Calculated properties

At the rev-vdW-DF2//r2SCAN+rVV10 level, the etch step (*NH)3SiF + CH3F(g) → (*NH)2SiF2 + *NH(CH3) (CH3F breaking the Si-N back bond; NH in place of three of the site's O neighbours) on silanol-terminated alpha-cristobalite SiO2 (101) surface, 4.9 OH nm⁻², all single silanols (1.63 nm² cell) (remark: r2SCAN+rVV10 missed its lab check on barriers) shows a barrier for the reverse step, starting from an intermediate of 2.60 eV.